formula  space group  system  method  result
Nb$_2$CN  #47  +0.75% uniaxial deformation along [010]  DFT (PBE)  calculated band-gap energy 0.00 eV
OsIrSe4  P2/m  -  r2SCAN meta-GGA  mean density of states in a window of roughly ±0.2 eV centred on E$_F$ 0.942 states/eV per atom